First-principles data

| compound | case | theory | remark | result |
|---|---|---|---|---|
| InGaZnO₄ with an amorphous structure | O atom (neighbours Ga at 1.82 Å (which has 3 O), Ga at 1.83 Å (4 O), In at 2.17 Å (6 O); 2.75 Å from the defect) at an O vacancy (charge +1; the missing O was bonded to 1 Ga and 3 Zn; nearest metals Ga at 1.6 Å, Zn at 2.0 Å, Zn at 2.7 Å, Zn at 2.8 Å and Ga at 3.6 Å) | HSE06 on r2SCAN geometries | a learned potential made the glass; this form is never the stable one in HSE06 | site-projected s spin magnetisation (PAW sphere) 0.004 electrons; p-orbital spin population in the atom's PAW sphere 0.053 electrons |
| amorphous In-Zn oxide (In:Zn = 1:5) | In atom (neighbours O at 2.08, 2.17, 2.18, 2.23, 2.26 and 2.31 Å; nearest metal Zn at 2.85 Å; 4.32 Å from the defect) at an O vacancy (charge +1; the missing O was bonded to 2 In and 2 Zn; nearest metals Zn at 2.0 Å, In at 2.3 Å, Zn at 2.5 Å, In at 2.9 Å and Zn at 3.3 Å) | LAK on r2SCAN geometries | a learned potential made the glass; it may ionize in a larger cell; this form is never the stable one in HSE06 | site-projected s spin magnetisation (PAW sphere) 0.006 electrons; p-orbital spin population in the atom's PAW sphere 0.001 electrons; local d spin magnetization in the PAW sphere 0.000 electrons |
| amorphous In-Ga-Zn oxide (In:Ga:Zn = 3:1:2) | O atom (neighbours Zn at 1.92 Å (which has 4 O), Zn at 1.92 Å (4 O), In at 2.13 Å (6 O); 2.59 Å from the defect) with the most spin in its sphere at interstitial H (charge 0; as H on metal; nearest metals Zn at 1.7 Å, Zn at 1.8 Å, Zn at 3.0 Å, In at 3.6 Å and In at 3.7 Å) | HSE06 on r2SCAN geometries | a learned potential made the glass; the structure isn't a minimum in HSE06; this form is never the stable one in HSE06 | site-projected s spin magnetisation (PAW sphere) 0.005 electrons; p-orbital spin population in the atom's PAW sphere 0.216 electrons |
| a-GaZnO (Ga:Zn = 1:1) | Ga atom (neighbours O at 1.80, 1.84 and 1.86 Å; nearest metal Zn at 2.84 Å; 2.02 Å from the defect) with the most spin in its sphere at an O vacancy (charge +1; the missing O was bonded to 2 Ga and 2 Zn; nearest metals Zn at 1.9 Å, Ga at 2.0 Å, Ga at 2.5 Å, Zn at 2.6 Å and Zn at 3.1 Å) | LAK on r2SCAN geometries | a learned potential made the glass; this form is never the stable one in HSE06 | site-projected s spin magnetisation (PAW sphere) 0.042 electrons; p-orbital spin population in the atom's PAW sphere 0.067 electrons; local d spin magnetization in the PAW sphere 0.016 electrons |
| amorphous mixed oxide of indium, gallium and zinc in the atomic proportions 1:2:1 | Ga atom (neighbours O at 1.87, 1.87, 1.88 and 1.93 Å; nearest metal Ga at 3.05 Å; 4.06 Å from the defect) at an O vacancy (charge +1; the missing O was bonded to 1 In and 2 Ga; nearest metals Ga at 1.7 Å, In at 2.0 Å, Ga at 2.4 Å, Zn at 2.7 Å and Ga at 3.6 Å) | LAK on r2SCAN geometries | a learned potential made the glass; this form is never the stable one in HSE06 | site-projected s spin magnetisation (PAW sphere) 0.003 electrons; p-orbital spin population in the atom's PAW sphere 0.003 electrons; local d spin magnetization in the PAW sphere 0.001 electrons |
| amorphous mixed oxide of indium, gallium and zinc in the atomic proportions 2:1:1 | In atom (neighbours O at 2.13, 2.15, 2.21, 2.23, 2.27 and 2.37 Å; nearest metal Zn at 3.08 Å; 4.11 Å from the defect) at an O vacancy (charge +1; the missing O was bonded to 1 In, 1 Ga and 1 Zn; nearest metals Ga at 1.7 Å, In at 1.9 Å, Zn at 2.0 Å, Ga at 3.2 Å and Zn at 3.5 Å) | r2SCAN | a learned potential made the glass; this form is never the stable one in HSE06 | site-projected s spin magnetisation (PAW sphere) 0.002 electrons; p-orbital spin population in the atom's PAW sphere 0.001 electrons; local d spin magnetization in the PAW sphere 0.000 electrons |
| amorphous In-Ga-Zn oxide (In:Ga:Zn = 1:3:2) | O atom (neighbours Ga at 1.83 Å (which has 3 O), Zn at 1.88 Å (5 O), In at 2.25 Å (6 O); 2.89 Å from the defect) at an O vacancy (charge +1; the missing O was bonded to 2 Ga and 1 Zn; nearest metals Ga at 1.7 Å, Ga at 1.7 Å, Zn at 2.6 Å, Ga at 3.3 Å and Zn at 3.5 Å) | HSE06 on r2SCAN geometries | a learned potential made the glass; this form is never the stable one in HSE06 | site-projected s spin magnetisation (PAW sphere) 0.004 electrons; p-orbital spin population in the atom's PAW sphere 0.045 electrons |
| amorphous mixed oxide of indium, gallium and zinc in the atomic proportions 1:1:2 | In atom (neighbours O at 2.04, 2.06, 2.09, 2.21 and 2.42 Å; nearest metal Zn at 3.10 Å; 2.66 Å from the defect) at interstitial H (charge 0; as H on metal; nearest metals Zn at 1.7 Å, Zn at 2.3 Å, In at 2.7 Å, Ga at 2.7 Å and Zn at 3.0 Å) | r2SCAN | a learned potential made the glass; this form is never the stable one in HSE06 | site-projected s spin magnetisation (PAW sphere) -0.003 electrons; p-orbital spin population in the atom's PAW sphere -0.003 electrons; local d spin magnetization in the PAW sphere 0.001 electrons |
| a-InZnO (In:Zn = 2:1) | In atom (neighbours O at 2.10, 2.11, 2.14, 2.17, 2.21 and 2.34 Å; nearest metal Zn at 3.12 Å; 2.91 Å from the defect) at interstitial H (charge 0; as H on metal; nearest metals Zn at 1.8 Å, Zn at 1.9 Å, Zn at 2.4 Å, In at 2.6 Å and In at 2.9 Å) | HSE06 on r2SCAN geometries | a learned potential made the glass; the structure isn't a minimum in HSE06; this form is never the stable one in HSE06 | site-projected s spin magnetisation (PAW sphere) -0.002 electrons; p-orbital spin population in the atom's PAW sphere -0.003 electrons; local d spin magnetization in the PAW sphere -0.001 electrons |
| amorphous In-Ga oxide (In:Ga = 1:1) | In atom (neighbours O at 2.07, 2.14, 2.19, 2.23, 2.25 and 2.51 Å; nearest metal Ga at 2.98 Å; 4.07 Å from the defect) at an O vacancy (charge +1; the missing O was bonded to 1 In and 2 Ga; nearest metals Ga at 1.7 Å, Ga at 2.0 Å, In at 2.3 Å, In at 3.5 Å and In at 3.5 Å) | r2SCAN | a learned potential made the glass; this form is never the stable one in HSE06 | site-projected s spin magnetisation (PAW sphere) 0.004 electrons; p-orbital spin population in the atom's PAW sphere 0.002 electrons; local d spin magnetization in the PAW sphere 0.001 electrons |
| a-InGaO (In:Ga = 1:5) | O atom (neighbours Ga at 1.87 Å (which has 3 O), Ga at 1.92 Å (4 O), In at 2.19 Å (5 O); 2.37 Å from the defect) at an O vacancy (charge +1; the missing O was bonded to 1 In and 3 Ga; nearest metals Ga at 1.9 Å, Ga at 2.2 Å, Ga at 2.3 Å, In at 2.5 Å and Ga at 3.4 Å) | r2SCAN | a learned potential made the glass; this form is never the stable one in HSE06 | site-projected s spin magnetisation (PAW sphere) 0.009 electrons; p-orbital spin population in the atom's PAW sphere 0.045 electrons |
| Ga₂O₃ with an amorphous structure | Ga atom (neighbours O at 1.80, 1.88, 1.90 and 1.94 Å; nearest metal Ga at 2.84 Å; 2.12 Å from the defect) at an O vacancy (charge +1; the missing O was bonded to 3 Ga; nearest metals Ga at 1.7 Å, Ga at 2.1 Å, Ga at 2.4 Å, Ga at 2.6 Å and Ga at 3.3 Å) | LAK on r2SCAN geometries | a learned potential made the glass; this form is never the stable one in HSE06 | site-projected s spin magnetisation (PAW sphere) 0.005 electrons; p-orbital spin population in the atom's PAW sphere 0.012 electrons; local d spin magnetization in the PAW sphere 0.010 electrons |
| a-InZnO (In:Zn = 1:3) | In atom (neighbours O at 2.12, 2.12, 2.16, 2.25, 2.36 and 2.41 Å; nearest metal In at 3.33 Å; 2.87 Å from the defect) at interstitial H (charge 0; as H on metal; nearest metals Zn at 1.7 Å, Zn at 1.8 Å, Zn at 2.8 Å, Zn at 2.9 Å and In at 2.9 Å) | HSE06 on r2SCAN geometries | a learned potential made the glass; the structure isn't a minimum in HSE06; this form is never the stable one in HSE06 | site-projected s spin magnetisation (PAW sphere) -0.001 electrons; p-orbital spin population in the atom's PAW sphere -0.002 electrons; local d spin magnetization in the PAW sphere 0.000 electrons |
| a-GaZnO (Ga:Zn = 5:1) | O atom (neighbours Ga at 1.87 Å (which has 4 O), Ga at 1.90 Å (3 O), Zn at 2.05 Å (4 O), Zn at 2.23 Å (5 O); 3.41 Å from the defect) at an O vacancy (charge +1; the missing O was bonded to 3 Ga; nearest metals Ga at 2.0 Å, Ga at 2.4 Å, Ga at 2.5 Å, Ga at 3.1 Å and Zn at 3.5 Å) | r2SCAN | a learned potential made the glass; this form is never the stable one in HSE06 | site-projected s spin magnetisation (PAW sphere) 0.009 electrons; p-orbital spin population in the atom's PAW sphere 0.051 electrons |
| amorphous In-Ga-Zn oxide (In:Ga:Zn = 5:1:6) | O atom (neighbours Zn at 2.03 Å (which has 4 O), Zn at 2.08 Å (4 O), In at 2.25 Å (5 O), In at 2.26 Å (6 O); 2.56 Å from the defect) at interstitial H (charge 0; as H on metal; nearest metals Zn at 1.7 Å, Zn at 2.0 Å, Zn at 2.5 Å, In at 2.6 Å and Zn at 3.0 Å) | r2SCAN | a learned potential made the glass; the structure isn't a minimum in HSE06; this form is never the stable one in HSE06 | site-projected s spin magnetisation (PAW sphere) 0.003 electrons; p-orbital spin population in the atom's PAW sphere 0.068 electrons |
| a-GaZnO (Ga:Zn = 1:5) | Zn atom (neighbours O at 1.90, 1.90, 2.09 and 2.13 Å; nearest metal Ga at 2.74 Å; 2.23 Å from the defect) at an O vacancy (charge +1; the missing O was bonded to 1 Ga and 3 Zn; nearest metals Ga at 1.5 Å, Zn at 1.9 Å, Zn at 2.2 Å, Zn at 2.3 Å and Zn at 3.4 Å) | LAK on r2SCAN geometries | a learned potential made the glass; this form is never the stable one in HSE06 | site-projected s spin magnetisation (PAW sphere) -0.003 electrons; p-orbital spin population in the atom's PAW sphere -0.001 electrons; local d spin magnetization in the PAW sphere 0.010 electrons |
| a-InGaO (In:Ga = 2:1) | In atom (neighbours O at 2.08, 2.12, 2.17, 2.21 and 2.42 Å; nearest metal In at 3.18 Å; 2.01 Å from the defect) at an O vacancy (charge +1; the missing O was bonded to 2 In and 1 Ga; nearest metals Ga at 1.9 Å, In at 2.0 Å, In at 2.7 Å, In at 3.3 Å and In at 3.5 Å) | r2SCAN | a learned potential made the glass; it may ionize in a larger cell; this form is never the stable one in HSE06 | site-projected s spin magnetisation (PAW sphere) 0.033 electrons; p-orbital spin population in the atom's PAW sphere 0.032 electrons; local d spin magnetization in the PAW sphere 0.010 electrons |
| amorphous In-Ga-Zn oxide (In:Ga:Zn = 2:1:2) | In atom (neighbours O at 2.06, 2.09, 2.12, 2.17 and 2.29 Å; nearest metal In at 3.00 Å; 2.29 Å from the defect) at an O vacancy (charge +1; the missing O was bonded to 2 In and 2 Zn; nearest metals In at 2.3 Å, In at 2.3 Å, Zn at 2.7 Å, Zn at 3.1 Å and In at 3.7 Å) | HSE06 on r2SCAN geometries | a learned potential made the glass; it may ionize in a larger cell; this form is never the stable one in HSE06 | site-projected s spin magnetisation (PAW sphere) 0.010 electrons; p-orbital spin population in the atom's PAW sphere 0.002 electrons; local d spin magnetization in the PAW sphere 0.002 electrons |
| amorphous mixed oxide of indium, gallium and zinc in the atomic proportions 1:1:4 | Zn atom (neighbours O at 1.93, 1.95, 2.01 and 2.19 Å; nearest metal Zn at 2.70 Å; 2.62 Å from the defect) at interstitial H (charge 0; as H on metal; nearest metals Zn at 1.8 Å, Zn at 2.0 Å, In at 2.4 Å, Zn at 2.6 Å and In at 3.0 Å) | r2SCAN | a learned potential made the glass; the structure isn't a minimum in HSE06; this form is never the stable one in HSE06 | site-projected s spin magnetisation (PAW sphere) -0.003 electrons; p-orbital spin population in the atom's PAW sphere -0.003 electrons; local d spin magnetization in the PAW sphere 0.002 electrons |